Computed values

The reaction Al-O + HF → Al-F + H-O of one molecule with one Al-O bond in amorphous Zr2Al2O7 (mean over 3 typical bonds) was studied in PBE0-D3(BJ) on r²SCAN+rVV10 geometries (remark: the same calculation in r2SCAN+rVV10 missed its lab check on reaction energies; a learned potential made the glass; the search is unsure in glasses with a metal; many such bonds gave no path; at some sites the attacked bond doesn't fully break; at some sites it includes a lasting rearrangement of the glass), where its reaction energy ΔE referenced to the isolated molecule and the bare glass, negative if favorable equals -0.36 eV.
A Ga atom (bonded to 5 O; 3.63 Å from the defect) at an O vacancy (charge +2; the missing O was bonded to 2 Ga; nearest metals Ga at 2.4 Å, Ga at 2.7 Å, Ga at 3.0 Å, Ga at 3.3 Å and Ga at 3.5 Å) in glassy Ga₂O₃ was studied in LAK on r²SCAN geometries (remark: such values missed their lab check; a learned potential made the glass; the sign means little, as η is near 1), where its C_Q(⁷¹Ga) equals -18.6 MHz.
one Sn atom on free-standing monolayer h-BN with a single B vacancy whose 3 rim atoms are replaced by O (where it lands) was studied in r²SCAN+rVV10, where its Sn Bader charge equals 0.06 e, its Hirshfeld magnetic moment of Sn equals 1.69 μB, its net spin magnetization equals 2 μB and its d_min(Sn–O) equals 2.95 Å.
Si_Se in GeAsSe (Pnna, orthorhombic) was studied in r²SCAN+rVV10, where its unpaired-spin count for q = +2 equals 0.0, its unpaired-spin count for q = 0 equals 0.0, its unpaired-spin count for q = -1 equals 1, its unpaired-spin count for q = -2 equals 0.0 and its μ_Si in the PAW sphere at defect charge state q = -1 equals 0.14 μB.
Within transition-state theory on r²SCAN+rVV10, the reaction MoO2Cl2 → MoO2Cl2* (between the inhibitors) at a full inhibitor layer of ethanethiol (bound by EtSH → C2H5S* + ½ H2; 5.9 per nm²), less one molecule per cell, on clean Mo(110) (cell footprint 1.54 nm², gas pressure set to 10 Pa) (remark: not checked against measurements; from a constrained structure, not a true saddle; the adsorbed precursor is ionized, so this holds only at about one per cell; the top may be a constrained point on the way into the layer; with estimated vibrations) is found to have a log10 A (s⁻¹), reaction from the adsorbed state, 400 °C of 12.2 and a log10 k_fwd (k_fwd in s⁻¹, adsorbed reactant) at 400 °C of 11.6.
Within ωB97M-V/SMD//B3LYP-D4, the aqueous cleavage of the Si-Si bond of Si(OH)3-SiH2BH3⁻ (a cluster model of boron-doped silicon) by F⁻ (3 further explicit waters, etchant at 1 mol/L, associative path) (remark: this method missed its lab check; continuum solvation is poor at so high a charge) is found to have a Δ‡G at 25 °C (greatest increase from the reactants or any preceding local minimum) of 114.2 kJ/mol, a log10 of the Eyring rate constant per bond (s⁻¹) at 25 °C and 1 M etchant of -7.2 and a log10 of the bimolecular Eyring rate constant per bond (L mol⁻¹ s⁻¹, 25 °C, dilute limit) of -7.2.
Within r²SCAN+rVV10, calcium- and silicon-codoped wurtzite GaN, with 12.5% and 12.5% of cation sites occupied, respectively (zero stress, one Ga₃₆Ca₆Si₆N₄₈ special quasirandom structure (SQS)) is found to have a (Z*_11 + Z*_22)/2 of Ga, mean, with axis 3 along c of 2.67 e, a mean transverse (Born) effective charge Z*_T of Ga for displacement and polarization along c of 2.78 e, a (Z*_11 + Z*_22)/2 of Si, mean, with axis 3 along c of 3.17 e, a mean transverse (Born) effective charge Z*_T of Si for displacement and polarization along c of 3.20 e, a (Z*_11 + Z*_22)/2 of Ca, mean, with axis 3 along c of 2.18 e and a mean transverse (Born) effective charge Z*_T of Ca for displacement and polarization along c of 2.20 e.
the gas-phase ion-pair formation e⁻ + ZrEtCl → ZrEt⁺ (rearranged) + Cl⁻ + e⁻ was studied in PBE0-D3(BJ)//ωB97X-D3(BJ) (remark: not checked against measurements; a ground state's spin is unsure), where its thermochemical onset at 0 K equals 7.57 eV.
Within ωB97M-V with measured sublimation enthalpies and rev-vdW-DF2's formation energy of the solid, the reaction Sc(Me-amd)Cp2(g) + 4 Al(CH3)3(g) → Al3Sc(s) + AlCp(g) + CpH(g) + CH3NCCH2(g) + 6 C2H4(g) + HCN(g) + 7 H2(g) (Me-amd: N,N'-dimethylacetamidinate) (remark: this method missed its lab check) is found to have a reaction enthalpy at 298 K of 12.59 eV.
B-steps, running along a close-packed direction with triangular microfacets, on the (111) surface of Pt (Fm3̄m, cubic) (obtained from the unreconstructed stepped (775) surface with single-layer steps and 15.2 Å terraces) was studied in RPBE on rescaled PBEsol geometries (remark: the same calculation in r2SCAN+rVV10 missed its lab check), where its formation energy per step-edge period equals 153 meV and its formation energy per unit length of step edge equals 54.2 meV/Å.
Within B2GP-PLYP-D3(BJ)//ωB97X-D3(BJ), the electron-induced dipolar dissociation of gaseous MoCl₂Br into Br⁻ and MoCl₂⁺ (remark: not checked against measurements) is found to have a thermochemical onset at 0 K of 8.75 eV.
The reaction Mo(CO)6 → Mo(CO)5* + CO* at a full inhibitor layer of butyltrihydroxysilane (bound by Si(nBu)(OH)3 → SiC4H11O3* + ½ H2; 5.4 per nm²) on clean W(110) (1.48 nm² of surface per supercell) was studied in r²SCAN+rVV10 (remark: not checked against measurements; a structure isn't fully relaxed; from a constrained structure, not a true saddle; the inhibitors move aside, over an unknown barrier), where its transition-state energy referenced to the reactants at infinite separation equals 7.61 eV, its activation barrier from the adsorbed state equals 8.03 eV and its E_TS(inhibited) − E_TS(uninhibited), each at its best site equals 13.21 eV.
Within PBE0-D3(BJ)//ωB97X-D3(BJ), the gas-phase ion-pair formation e⁻ + CrO2Cl(NH2) → CrO2Cl⁻ + NH2⁺ + e⁻ (remark: not checked against measurements; the double hybrid and the other functionals disagree) is found to have a thermochemical onset at 0 K of 10.38 eV.
Within r²SCAN on HSE06 geometries, Nbᵢ in diamond cubic Si (charge +1, spin 1, about C3v symmetry, nucleus: Nb with 10 Si at 2.44 to 2.81 Å, part of the defect and with the most spin) (remark: transition-metal guests' couplings missed their lab check; sensitive to the k-mesh; the orbital term is left out, and may be large; in a test radical the isotropic part was over 25% off the all-electron value) is found to have an axial part (A∥ − A_iso)/2 of the niobium-93 hyperfine tensor of -13.0 MHz.
surface-bound SiFI₂ on silicon-terminated Mo₃Si(110) was studied in optB88-vdW//rev-vdW-DF2 (remark: the same calculation in rev-vdW-DF2 missed its lab check), where its formation energy referenced to gas-phase HF, SiH₄, HI and H₂ equals -4.69 eV.
A Zn atom (neighbours O at 1.87, 1.94, 1.95 and 2.06 Å; nearest metal Ga at 2.87 Å; 3.35 Å from the defect) at interstitial H (charge 0; as H on metal; nearest metals Zn at 1.8 Å, Zn at 1.8 Å, Zn at 2.5 Å, Zn at 2.6 Å and Ga at 2.8 Å) in low-density amorphous InGaZnO₄ (5.53 g/cm³) was studied in HSE06 on r²SCAN geometries (remark: a learned potential made the glass; the structure isn't a minimum in HSE06; the isotropic part lacks core polarization; this form is never the stable one in HSE06), where its A_iso(⁶⁷Zn) equals -5.4 MHz, its principal value of A(⁶⁷Zn) with the smallest magnitude equals -4.2 MHz, its principal ⁶⁷Zn hyperfine coupling constant of intermediate magnitude equals -6.0 MHz and its largest-magnitude principal value of the ⁶⁷Zn hyperfine tensor equals -6.1 MHz.
Within r²SCAN+rVV10 with PBEsol's Born charges and ε∞, rutile TiO2 ((101) film strained 50% of the way to the lattice of RhO2, space group P21/c, the ideal rutile cell's axes, single domain at 0 K and fixed strain) (remark: this method missed its lab check; functionals disagree over twofold along one direction; undoped rutile TiO2 comes out much too soft) is found to have a minimum principal static relative permittivity of 196, an intermediate principal component of the diagonalized static dielectric tensor of 229 and a largest principal component of the total (electronic + ionic) static dielectric tensor of 349.
The etch step *RuF4 + *F → RuF5(g) (the Ru is an adatom, and takes F from the terrace) on Ru(0001) + 4.0 F nm⁻² (terrace) (periodic surface cell, 1.01 nm² in area) was studied in rev-vdW-DF2//r²SCAN+rVV10 (remark: not checked against measurements; its electronic state is in doubt; the initial surface has a lower form; the open-shell product is less sure), where its ΔE to the separated products equals 4.52 eV.
The reaction Si-O + H2O → Si-OH + H-O of one molecule with one Si-O bond in MgSiO₃ with an amorphous structure (at one 1.55 Å bond between the attacked Si (bonded to 4 O) and the leaving O (bonded to 1 Si and 1 Mg, bond angle 151°), selected for its low transition state) was studied in transition-state theory on r²SCAN+rVV10 (remark: not checked against measurements; a learned potential made the glass; other bonds change too; includes the molecule's move from another atom, where it may react more easily; rough, as the saddle's unstable mode wasn't resolved; the attacked bond doesn't fully break; no tunnelling or back reaction), where its pre-exponential factor including the ZPE term at 25 °C (log10 of the value in s⁻¹) equals 13.5, its pre-exponential factor including the ZPE term at 400 °C (log10 of the value in s⁻¹) equals 13.4 and its pre-exponential factor including the ZPE term at 900 °C (log10 of the value in s⁻¹) equals 13.4.
Within DD-PBE0, hydrogen interstitial (H_i) in a-In-Ga-Zn-O with In:Ga:Zn = 1:3:6 (154-atom supercell, sample 5, E_F at the CBM, referenced to ½H₂) (remark: a learned potential made the glass; not checked against measurements; includes a lasting rearrangement of the glass) is found to have a most-stable-site formation energy (charge -1, OH plus two adjacent trapped electrons) of -0.08 eV.
gaseous Si(O)H(OH) (name: hydrido(hydroxo)oxosilicon) was studied in PBE0-D3(BJ)//ωB97X-D3(BJ) (remark: not checked against measurements), where its IP_vert equals 10.89 eV, its IE_ad equals 10.39 eV, its EA_ad equals 0.64 eV and its anion vertical detachment energy equals 1.68 eV.
2H-WS2 (P63/mmc) with Cl on 2.08% of the S sites (7.7×10²⁰ cm⁻³) (bulk layered crystal, periodic array of neutral dopants, at the undoped r2SCAN+rVV10 lattice, site symmetry 3m) was studied in r²SCAN+rVV10 (remark: not checked against measurements), where its mean NN distance d_NN of Cl equals 2.509 Å, its distance of Cl from the ideal lattice position equals 0.10 Å and its mean undoped-host bond length at the substitution site equals 2.409 Å.
Within harmonic transition-state theory on RPBE//rev-vdW-DF2, the reaction BC* → B* + C* on Ru/Si-terminated CsCl-type RuSi(110) is found to have a log10 of the reverse rate constant in s⁻¹ at 300 °C, per site at unit coverages of 9.1.
The reaction SiMe2Cl2 → SiMe2Cl* + Cl* (SiMe2Cl2 = dichlorodimethylsilane) on amorphous Al₂O₃ film surface with an areal OH density of 7.2/nm² (1.11 nm² of surface per supercell) was studied in rev-vdW-DF2//r²SCAN+rVV10 (remark: r2SCAN+rVV10 missed its lab check on barriers; a lower path may exist; one patch of a glass that a learned potential made; the slab has a lower form), where its activation barrier from the adsorbed state equals 1.17 eV and its transition-state energy referenced to the reactants at infinite separation equals 0.36 eV.
Within r²SCAN+rVV10, a C atom (bonded to 2 H, O and C) of intact adsorbed SiMe3(OEt) on hydroxylated monoclinic HfO₂(1̄11) surface (2.3 terminal OH/nm², 2.3 bridging OH/nm²) (0.76 nm⁻² coverage) is found to have a minimum bond distance r_min(C–H) of 1.08 Å, a maximum C–H bond length of 1.09 Å, a length of the C–O bond of 1.47 Å, an interatomic distance between bonded C atoms of 1.51 Å and a height z (z = 0 at the top heavy atom of the adsorbate-free surface) of 1.3 Å.
an isolated slab with 12 metal-atom layers built from bulk antipolar Pbca ZrO₂ in the (011) orientation (indexed with a = 10.1 Å, b = 5.3 Å, c = 5.1 Å, no adsorbates) was studied in r²SCAN+rVV10 (remark: not checked against measurements), where its effective coordination number in cation layer 1 from the surface, averaged over both faces equals 4.7, its effective coordination number in cation layer 2 from the surface, averaged over both faces equals 6.3, its effective coordination number in cation layer 3 from the surface, averaged over both faces equals 6.8, its effective coordination number in cation layer 4 from the surface, averaged over both faces equals 6.8, its effective coordination number in cation layer 5 from the surface, averaged over both faces equals 6.8 and its effective coordination number in cation layer 6 from the surface, averaged over both faces equals 6.8.
The reaction N-H* + SiCl4 → N-SiCl3* + HCl on amorphous Si₂N₂O surface terminated with 1.7 NH₂, 3.4 OH and 3.4 NH groups per nm² (cell footprint 1.18 nm², gas pressure set to 10 Pa) was studied in transition-state theory on HSE06-D3(BJ)//r²SCAN+rVV10 (remark: r2SCAN+rVV10 missed its lab check on sticking probabilities; its edge-sharing tetrahedra may be unusually reactive; one patch of a glass that a learned potential made; the slab has a lower form), where its log10 k_fwd (k_fwd in s⁻¹, adsorbed reactant) at 250 °C equals 6.0.
Vanadium (V, which isn't a vacancy) on Zn's site in wurtzite ZnO (P63mc) (charge +2, spin 1/2, about Cs symmetry, nucleus: V with 4 O at 1.80 to 1.82 Å, part of the defect and with the most spin) was studied in DD-PBE0 on HSE06 geometries (remark: transition-metal guests' couplings missed their lab check; the orbital term is left out, and may be large), where its vanadium-51 axial hyperfine parameter b (with A∥ = a + 2b) equals -107 MHz.
N on O's site in wurtzite BeO (P63mc) (neutral, 1 unpaired electron, 1e20 defects/cm³) was studied in r²SCAN + T-matrix and Boltzmann transport (remark: this method missed its lab check; leaves out scattering by the defect's spin or reorientation), where its mode-averaged phonon-defect scattering rate at ν = 3 THz equals 3.6 ns⁻¹, its mode-averaged phonon-defect scattering rate at ν = 4 THz equals 14 ns⁻¹, its mode-averaged phonon-defect scattering rate at ν = 6 THz equals 96 ns⁻¹, its mode-averaged phonon-defect scattering rate at ν = 8 THz equals 130 ns⁻¹, its mode-averaged phonon-defect scattering rate at ν = 12 THz equals 65 ns⁻¹ and its mode-averaged phonon-defect scattering rate at ν = 16 THz equals 58 ns⁻¹.
Within GGA-PBEsol, Sr-substituted m-phase HfO₂ (P21/c) with a Sr cation fraction of 9.38% and a compensating O-vacancy fraction of 4.69% (zero stress, one Hf₂₉Sr₃O₆₁ special quasirandom structure (SQS)) (remark: not checked against measurements) is found to have a mean electronic dielectric constant of 4.76.
BH₃ adsorbed on hydroxylated α-quartz SiO₂(0001) with 9.7 geminal OH groups per nm² (molecularly adsorbed at 0.70 per nm²) was studied in rev-vdW-DF2//r²SCAN+rVV10 (remark: the same calculation in r2SCAN+rVV10 missed its lab check), where its E_ads (vs. ½ B₂H₆) equals 0.13 eV.
The Oᵢ-F_C complex in 4H-SiC (ground-state structure at each charge state q) was studied in HSE (remark: not checked against measurements), where its (+1/0) charge transition level above the VBM equals 2.78 eV, its d(E_T − E_V)/dp, +1/0 level equals 5 meV/GPa and its pressure coefficient of the energy separation from the (+1/0) level up to the CBM equals -2 meV/GPa.